Computed values

amorphous In-Zn oxide (In:Zn = 2:1), H atom (neighbours Zn at 1.73 Å (which has 4 O), In at 1.83 Å (4 O); nearest O at 2.24 and 2.63 Å) at an O vacancy with one H 2.6 Å away (charge 0; as H on metal; the missing O was bonded to 3 In and 1 Zn; the metals nearest to the vacant site are In at 1.8 Å, Zn at 1.9 Å, In at 2.2 Å, In at 2.7 Å and In at 3.4 Å); HSE06 on r2SCAN geometries (remark: a learned potential made the glass; the structure isn't a minimum in HSE06; it may ionize in a larger cell; this form is never the stable one in HSE06); net s spin on the atom (in its PAW sphere) 0.010 electrons
low-density a-InGaZnO4 (ρ = 5.53 g/cm³), Ga atom (neighbours O at 1.81, 1.82, 1.85 and 1.86 Å; nearest metal Ga at 3.08 Å; 3.98 Å from the defect) at an O vacancy holding one H (charge 0; as H on metal; the missing O was bonded to 1 Ga and 2 Zn; nearest metals Zn at 1.6 Å, Zn at 1.8 Å, Ga at 2.2 Å, Zn at 3.3 Å and Ga at 3.3 Å); LAK on r2SCAN geometries (remark: a learned potential made the glass; this form is never the stable one in HSE06); net s spin on the atom (in its PAW sphere) 0.004 electrons; net p spin on the atom (in its PAW sphere) 0.005 electrons; net d spin on the atom (in its PAW sphere) 0.001 electrons
amorphous gallium zinc oxide with an atomic Ga:Zn ratio of 5:1, H atom (neighbours Ga at 1.61 Å (which has 3 O), Ga at 2.03 Å (4 O); nearest O at 2.61 and 2.63 Å) at an O vacancy holding one H (charge 0; as H on metal; the missing O was bonded to 3 Ga; nearest metals Ga at 2.0 Å, Ga at 2.0 Å, Ga at 2.1 Å, Ga at 3.2 Å and Ga at 3.4 Å); r²SCAN (remark: a learned potential made the glass; it may ionize in a larger cell; this form is never the stable one in HSE06); net s spin on the atom (in its PAW sphere) 0.006 electrons
amorphous In-Ga-Zn oxide (In:Ga:Zn = 3:1:1), In atom (neighbours O at 2.11, 2.14, 2.15, 2.17 and 2.21 Å; nearest metal In at 3.14 Å; 5.03 Å from the defect) at an O vacancy holding one H (charge 0; as H on metal; the missing O was bonded to 1 In and 3 Zn; nearest metals Zn at 2.0 Å, Zn at 2.0 Å, In at 2.2 Å, Zn at 2.8 Å and In at 3.0 Å); r²SCAN (remark: a learned potential made the glass; it may ionize in a larger cell; this form is never the stable one in HSE06); net s spin on the atom (in its PAW sphere) 0.004 electrons; net p spin on the atom (in its PAW sphere) 0.002 electrons; net d spin on the atom (in its PAW sphere) 0.001 electrons
a-In–Ga–Zn–O with cation ratio In:Ga:Zn = 2:3:1, In atom (neighbours O at 2.11, 2.22, 2.27 and 2.42 Å; nearest metal Zn at 3.22 Å; 2.07 Å from the defect) with the most spin in its sphere at an O vacancy holding one H (charge 0; as H on metal; the missing O was bonded to 1 In, 1 Ga and 1 Zn; nearest metals Ga at 1.9 Å, Zn at 2.0 Å, In at 2.1 Å, In at 3.2 Å and In at 3.2 Å); r²SCAN (remark: a learned potential made the glass; it may ionize in a larger cell; this form is never the stable one in HSE06); net s spin on the atom (in its PAW sphere) 0.234 electrons; net p spin on the atom (in its PAW sphere) 0.070 electrons; net d spin on the atom (in its PAW sphere) -0.002 electrons
amorphous gallium zinc oxide with an atomic Ga:Zn ratio of 1:5, O atom (neighbours Ga at 1.89 Å (which has 3 O), Zn at 1.94 Å (4 O), Zn at 2.08 Å (4 O), Zn at 2.18 Å (4 O); 3.07 Å from the defect) at an O vacancy holding one H (charge 0; as H on metal; the missing O was bonded to 2 Ga and 1 Zn; nearest metals Ga at 1.8 Å, Ga at 1.8 Å, Zn at 1.9 Å, Zn at 3.3 Å and Zn at 3.4 Å); HSE06 on r2SCAN geometries (remark: a learned potential made the glass; it may ionize in a larger cell; this form is never the stable one in HSE06); net s spin on the atom (in its PAW sphere) 0.007 electrons; net p spin on the atom (in its PAW sphere) 0.052 electrons
a-In–Ga–Zn–O with cation ratio In:Ga:Zn = 1:2:1, Ga atom (neighbours O at 1.88, 1.95, 1.99, 2.01 and 2.04 Å; nearest metal Ga at 2.96 Å; 1.82 Å from the defect) at an O vacancy (charge +1; the missing O was bonded to 3 Ga; nearest metals Ga at 1.8 Å, Ga at 1.9 Å, Ga at 2.2 Å, Zn at 2.8 Å and Ga at 3.5 Å); r²SCAN (remark: a learned potential made the glass; this form is never the stable one in HSE06); net s spin on the atom (in its PAW sphere) 0.005 electrons; net p spin on the atom (in its PAW sphere) 0.012 electrons; net d spin on the atom (in its PAW sphere) 0.011 electrons